Computed values

With ωB97M-V//ωB97X-D3(BJ), we obtain for gaseous YH3 (name: yttrium trihydride) a proportion of H 1s character in the vertically ionised molecular orbital of 77 %, a proportion of Y 4d character in the vertically ionised molecular orbital of 16 %, a share of the vertical-ionization hole orbital not accounted for by the isolated atoms' occupied shells of 6 % and a root-mean-square orbital radius r_rms of the electron removed by vertical ionization of 1.9 Å.
With ωB97M-V//ωB97X-D3(BJ), we obtain for gaseous AlH3(SMe2) (name: (dimethyl sulfide)trihydridoaluminium) a proportion of H 1s character in the vertically ionised molecular orbital of 67 %, a proportion of Al 3p character in the vertically ionised molecular orbital of 24 %, a proportion of S 3p character in the vertically ionised molecular orbital of 4 %, a share of the vertical-ionization hole orbital not accounted for by the isolated atoms' occupied shells of 4 % and a root-mean-square orbital radius r_rms of the electron removed by vertical ionization of 1.9 Å.
Calculations on gaseous BH2Me (name: methylborane) with ωB97M-V//ωB97X-D3(BJ) yield a proportion of H 1s character in the vertically ionised molecular orbital of 57 %, a proportion of B 2p character in the vertically ionised molecular orbital of 26 %, a proportion of C 2p character in the vertically ionised molecular orbital of 12 %, a share of the vertical-ionization hole orbital not accounted for by the isolated atoms' occupied shells of 4 % and a root-mean-square orbital radius r_rms of the electron removed by vertical ionization of 1.6 Å.
Calculations on gaseous GeH2F2 (name: difluorogermane) with ωB97M-V//ωB97X-D3(BJ) yield a proportion of H 1s character in the vertically ionised molecular orbital of 48 %, a proportion of F 2p character in the vertically ionised molecular orbital of 35 %, a proportion of Ge 4p character in the vertically ionised molecular orbital of 14 % and a root-mean-square orbital radius r_rms of the electron removed by vertical ionization of 1.7 Å.